Computed values

Task: estimate the PBEsol on HSE06 geometries result for the B_Al–H_i pair in w-AlN (charge 0, spin 1/2, about Cs symmetry, nucleus: Al with 4 N at 1.88 to 1.92 Å and 1 B at 2.46 Å, 2.46 Å from the atom with the most spin, mean of 2 alike) (remark: this charge is never the stable one).
Answer: ²⁷Al quadrupolar coupling constant -2.14 MHz and N↑ − N↓ in the atom's Voronoi cell 0.059 electrons

Q: What does DD-PBE0 on HSE06 geometries give for C on Al's site next to Mg on Al's site in α-Al2O3 (space group R-3c) (charge +1, spin 1/2, about C1 symmetry, nucleus: Al with 6 O at 1.86 to 1.96 Å, 1.91 Å from the atom with the most spin)?
A: The ²⁷Al quadrupolar coupling constant is 1.87 MHz and the N↑ − N↓ in the atom's Voronoi cell is -0.006 electrons.